DFT results

transition-state theory on r²SCAN+rVV10 (no better than guessing on published processes) gives the initial uptake of MoCl5 after the inhibitor acetylacetone (enol) (100 Pa; a full layer wherever it stays) on clean Mo(110) vs. methylated amorphous SiO2 as a proxy for SiOCH, with Si-CH3 and OH densities of 2.8 and 1.4 nm⁻² (precursor gas at 10 Pa) (remark: this method missed its lab check on sticking probabilities; first steps on ideal surfaces, not a film's selectivity; one patch of a glass that a learned potential made; the slab may have a lower form; this approach missed its lab check on selectivity; uptake on Mo(110) is rough) a decadic logarithm of the uptake rate ratio r(Mo(110))/r(SiOCH) at 250 °C of 3.3.

ωB97M-V/SMD//B3LYP-D4 with 12 explicit outer waters gives aqueous [WOCl(OH)2(H2O)2] (octahedral, doublet) an intrinsic atomic orbital charge summed over the explicit outer waters of 0.19 e.

r²SCAN+rVV10 gives the reaction O-H* + ZrCp(NMe2)3 → O-Zr(NMe2)3* + CpH (ZrCp(NMe2)3 = (cyclopentadienyl)tris(dimethylamido)zirconium) on amorphous SiO2 with 4.1×10¹⁴ OH/cm² (surface cell area 1.45 nm²) (remark: not checked against measurements; includes a surface proton's move; one patch of a glass that a learned potential made; the slab has a lower form) a reaction energy to the adsorbed products, relative to the separated reactants of -1.06 eV, an overall energy change of reaction from isolated reactants to isolated products of -0.65 eV and an energy required to desorb the gaseous product of 0.41 eV.

harmonic transition-state theory on r²SCAN+rVV10//rev-vdW-DF2 predicts that CoCl(ads) → Co(ads) + Cl(ads) on mixed Al/Co-terminated CoAl(110) (remark: the same calculation in rev-vdW-DF2 missed its lab check on barriers; the energy of spin polarization is rev-vdW-DF2's; the program warned about an electronic state; the slab's lower magnetic state isn't used) has a log10 of the forward rate constant in s⁻¹ at 200 °C of 7.9, a log10 of the forward rate constant in s⁻¹ at 300 °C of 8.6, a log10 of the forward rate constant in s⁻¹ at 400 °C of 9.2 and a log₁₀(k_−1/s⁻¹), reverse step, per site with θ = 1 for each reacting adsorbate, T = 300 °C of 8.8.

scalar-relativistic PBE0 gives the Fe + Sb system (two neutral atoms in free space) (lowest state found, referenced to the free atoms) (remark: not checked against measurements) an interaction energy ΔE_int at 0.7 Å of 631.8 eV, an interaction energy ΔE_int at 0.8 Å of 389.9 eV, an interaction energy ΔE_int at 0.9 Å of 249.8 eV, an interaction energy ΔE_int at 1 Å of 161.4 eV, an interaction energy ΔE_int at 1.1 Å of 103.4 eV and an interaction energy ΔE_int at 1.2 Å of 66.79 eV.

LDA predicts that a perovskite cell of 8 BaTiO3 units with 3 of its titanium atoms replaced by tin (Cm structure, one quasi-random supercell, no external stress, pseudo-cubic axes a, b, c from shortest to longest) (remark: not checked against measurements) has a cell length a of 3.988 Å, a lattice parameter b of 4.011 Å, a c-axis length of 4.011 Å, a V per formula unit of 64.18 Å3, an average bond angle at anions shared by neighboring octahedra of 175.7 degrees and a maximum deviation of the cell angles from 90° of 0.1 degrees.

ωB97M-V/SMD//B3LYP-D4 with no outer waters gives the aqueous equilibrium [AsO2(OH)2]⁻ + C2H2O4 ⇌ [As(C2O4)(OH)4]⁻ (ligand, in any protonation state: oxalate) (remark: not checked against measurements, and ωB97M-V/SMD's mean absolute error on binding constants is 8.1 log units) a log K at 25 °C of 5.5 and a standard-state reaction Gibbs free energy (25 °C) of -31.2 kJ/mol.

rev-vdW-DF2//r²SCAN+rVV10 gives the reaction GaCl3(g) → GaCl2* + Cl* (dissociative adsorption; GaCl2 goes to the N rest atom and Cl to the Ga adatom) at an adatom and the nearest rest atom (bare Ga and bare N) on clean GaN(000-1)-2×2 with Ga adatoms (1.05 nm² cell) (remark: r2SCAN+rVV10 missed its lab check on barriers) an activation barrier relative to the adsorbed state of 0.42 eV, a saddle-point energy relative to the separated reactants of -3.49 eV and a ΔE‡_rev of 0.46 eV.

rev-vdW-DF2 gives substitutional Zn at a site 0.7 Å below the Mo(111) surface (remark: this method missed its lab check on pure metals) a Zn-for-Mo substitution energy vs. solid zinc and molybdenum of -0.09 eV and an energy of segregation from the corresponding site 5.2 Å deep to this site (negative if favorable) of -1.02 eV.

r²SCAN with HSE06 band edges predicts that interstitial Ti in 4H-SiC (space group P63mc) (in the growth that favours it most, with chemical potentials relative to the elements of -1.51 eV for Ti) (remark: a lower state may be missing; not checked against measurements) has a ΔEf(q = +2) with the Fermi energy at the VBM of 4.09 eV, a ΔEf(q = +1) with the Fermi energy at the VBM of 6.05 eV, a ΔEf(q = 0) with the Fermi energy at the VBM of 8.87 eV, a ΔEf(q = -1) with the Fermi energy at the VBM of 12.02 eV, a ΔEf(q = -2) with the Fermi energy at the VBM of 15.74 eV and a formation energy with the Fermi level at midgap of 7.23 eV.

HSE06 ΔSCF on r²SCAN geometries predicts that a nitrogen-on-silicon antisite defect (NSi) in β-trisilicon tetranitride (charge -3, atom: N with 2 N at 1.48 to 1.62 Å and 1 Si at 1.89 Å, part of the defect) (remark: such values missed their lab check) has a N 1s XPS chemical shift vs. the mean of all nitrogen sites in the defect-free crystal of -0.67 eV.

r²SCAN+rVV10 gives Be on Ge's site in alpha-GeTe (space group R3m) a nearest-neighbour Be–Te distance, charge state 0 of 2.39 Å and a displacement of Be from the lattice site in charge state 0 of 0.98 Å.

r²SCAN+rVV10//rev-vdW-DF2 gives the reaction NH3* + Br* → NH2* + HBr* on Al-terminated Al3Ta(110) (remark: the same calculation in rev-vdW-DF2 missed its lab check; a lower minimum lies just before the saddle) an energy barrier measured from the isolated adsorbed reactants of 1.51 eV.

RPBE ΔSCF on r²SCAN+rVV10 geometries gives a Cl atom (in Cl3Hf; bonded to Hf, and to Co of the surface) of the adsorbed product of the step HfCl4 → HfCl3* + Cl* on bare Co(0001) (coverage 1.19 per nm²) (remark: not checked against measurements; the product may have lower forms) a Cl 2p3/2 core-electron binding energy shift (ΔCEBE) relative to Cl bound to Hf in an isolated HfCl4 molecule once the adsorbate-free substrate's work function is added of -2.36 eV.

r²SCAN+rVV10 predicts that the tetragonal P42/nmc phase of HfO2 with Gd (6.25% of cation sites) and Si (3.12% of cation sites), charge-balanced by vacancies on 1.56% of the O sublattice (cell and ions relaxed to zero stress, single Hf29Gd2SiO63 SQS cell) (remark: the tetragonal cell is distorted, and is tetragonal only on average; the atoms moved further after the cell was relaxed, which leaves some stress) has a volume per cation of 33.15 Å3.

r²SCAN+rVV10 gives Mo_4 cluster on the clean ZrN(100) surface (best structure from the search, no reaction with the substrate) (remark: this method missed its lab check) an average adatom–adatom binding energy per atom of the cluster, isolated-adatom reference (positive = attractive) of 1.47 eV, a single-atom removal energy, referenced to an isolated adatom on the surface of 2.84 eV, an energy per atom relative to the bulk metal of 1.83 eV, an average binding energy per atom of the supported cluster, free-atom reference (positive = bound) of 4.16 eV and an E_2 + E_2 − EN (adsorbed clusters, N the total number of atoms) of 2.68 eV.

r²SCAN+rVV10 predicts that Ir single atom + V_Se(top) in free-standing InSe monolayer (remark: not checked against measurements; a trap on the path costs more to leave; from below, a trap on the path costs more to leave) has a penetration barrier from above, relative to the landing site of 1.46 eV and an energy barrier for penetration through the sheet from below, measured from the landing site of 0.54 eV.

harmonic free energies on optB88-vdW//rev-vdW-DF2 predicts that an adlayer of PF3 on Si-terminated MnP-type RhSi(011) (axes b < a < c) (1.58 nm² cell) (remark: not checked against measurements; rough, and ignores reactions) has an equilibrium θ under PF3 (10 Pa, 200 °C) of 0.0 per nm², an equilibrium θ under PF3 (10 Pa, 300 °C) of 0.0 per nm² and an equilibrium θ under PF3 (10 Pa, 400 °C) of 0.0 per nm².

rev-vdW-DF2//r²SCAN+rVV10 predicts that TiI4 on a clean germanium (100) surface, p(2×2) reconstruction with asymmetric (buckled) dimers (intact molecule, surface coverage 0.78 nm^-2) (remark: the same calculation in r2SCAN+rVV10 missed its lab check; the gap nearly closes, so it's sensitive to the cell and method) has an adsorption energy, negative when adsorption is favourable of -1.75 eV.

r²SCAN+rVV10 predicts that an unsupported 5-cation-layer ZrO2 (011) slab cleaved from the centrosymmetric orthorhombic Pbcn phase (clean slab, indexed to a 5.0 × 5.6 × 5.2 Å bulk cell) (remark: not checked against measurements; the Pbcn crystal isn't quite a minimum; it may have no barrier to the lower form; only metastable; the k-mesh can miss a band edge) has an EA (bulk band edge, mean of both faces) of 1.57 eV.

r²SCAN-D4//ωB97X-D3(BJ) gives the gas-phase dissociative ionization e⁻ + HNEt2 → NEt2 + H⁺ + 2 e⁻ (parent molecule: diethylamine) a thermochemical reaction threshold ΔE(0 K) of 17.31 eV.

LAK on r²SCAN geometries predicts that an In atom (bonded to 5 O; 3.94 Å from the defect) at an O vacancy (charge 0; the missing O was bonded to 1 In, 2 Ga and 1 Zn; nearest metals Ga at 1.6 Å, In at 1.7 Å, Ga at 2.5 Å, Zn at 2.6 Å and In at 3.8 Å) in a-InGaZnO (In:Ga:Zn = 1:2:1) (remark: such values missed their lab check, which had only other elements; a learned potential made the glass) has a ¹¹⁵In NMR quadrupolar coupling parameter C_Q of 303 MHz.

HSE06 on r²SCAN geometries gives an O atom (bonded to 2 In and 1 Ga; 3.16 Å from the defect) (the higher in coupling of 2 such) at interstitial H (charge +1; as a hydroxyl; nearest metals In at 2.7 Å, In at 2.8 Å, In at 2.9 Å, In at 2.9 Å and In at 3.0 Å) in a-InGaZnO (In:Ga:Zn = 2:3:1) (remark: such values missed their lab check; a learned potential made the glass) a ¹⁷O quadrupole coupling C_Q (eQV_zz/h) of 6.50 MHz.

ωB97X-D3(BJ) predicts that gaseous HOCH2CH2OH⁺ (doublet, cation of: ethylene glycol) has a net Hirshfeld charge on each OH fragment of 0.17 e, a net Hirshfeld charge on each CH2 fragment of 0.33 e, a Hirshfeld spin population per OH group of 0.21 and a Hirshfeld spin population per CH2 group of 0.29.

transition-state theory on optB88-vdW//r²SCAN+rVV10 gives the reaction Hf(NMe2)4 → C8H23HfN4* + H* (by C-H scission; Hf(NMe2)4 = tetrakis(dimethylamido)hafnium) at a full inhibitor layer of aniline (bound by aniline → aniline*; 1.8 per nm²) on clean (111) facet of Pt (surface cell area 1.67 nm², p = 10 Pa) (remark: not checked against measurements; with estimated vibrations) a log k (base 10, k in s⁻¹) for the surface reaction from the adsorbed state at 250 °C of 3.2.

r²SCAN+rVV10 gives wz-GaN:Mg,Si with 4.17% Mg and 4.17% Si as percentages of all cation sites (cell and ions relaxed to zero stress, single Ga44Mg2Si2N48 SQS cell) a mean Z*⊥(N), perpendicular to c of -2.62 e and a mean Z*∥(N), parallel to c of -2.75 e.

r²SCAN+rVV10 gives SF4 adsorbed on bare cubic TaN(100), distorted (coverage 0.65 per nm², reacted: split into S (on Ta) and 4 × F (on Ta), 4 S-F bonds opened) (remark: the thin slab distorts; the surface is metastable, as it has a lower form) a change in nonlocal dispersion energy on adsorption of -0.29 eV.

PBEsol ΔSCF on r²SCAN+rVV10 geometries predicts that an N atom (bonded to 2 H and C) of intact adsorbed aniline on NiSi(010) (clean surface, Pnma indexing, b = shortest axis) (surface coverage 0.89 nm⁻²) (remark: its lab check passed, but had no case like this; the thin slab distorts; the surface is metastable, as it has a lower form) has a N 1s core-level binding energy relative to EF (calibrated against one experimental peak) of 399.91 eV.

PBE0-D3(BJ)//ωB97X-D3(BJ) gives gaseous Hhfac (name: hexafluoroacetylacetone (enol)) (remark: not checked against measurements) a vertical EA of 1.19 eV and a vertical detachment energy (VDE) of the anion of 2.14 eV.

HSE06 on r²SCAN geometries predicts that a Ga atom (bonded to 5 O; 3.61 Å from the defect) at interstitial H (charge -1; as a hydroxyl; nearest metals Zn at 2.4 Å, Zn at 2.5 Å, Zn at 2.6 Å, In at 3.3 Å and Ga at 3.4 Å) in low-density non-crystalline InGaZnO4 (mass density 5.53 g/cm³) (remark: such values missed their lab check; a learned potential made the glass; it may ionize in a larger cell; metals trap two of the electrons, and in HSE06 such forms are almost never as stable as charge +1; includes a lasting rearrangement of the glass; the sign means little, as η is near 1) has a C_Q(⁷¹Ga) of 18.8 MHz.

scalar-relativistic MP2 gives an isolated pair of neutral F and Ru atoms (lowest electronic state found, relative to the separate atoms) (remark: not checked against measurements) an interaction energy ΔE_int at 1.3 Å of 6.292 eV, an interaction energy ΔE_int at 1.4 Å of 1.437 eV and an interaction energy ΔE_int at 1.5 Å of -1.369 eV.

r²SCAN + defect scattering theory predicts that a substitutional platinum dopant (PtAl) in cubic aluminium (space group Fm-3m) has a Δρ0/c in the dilute limit of 3.20 μΩ cm per at.%.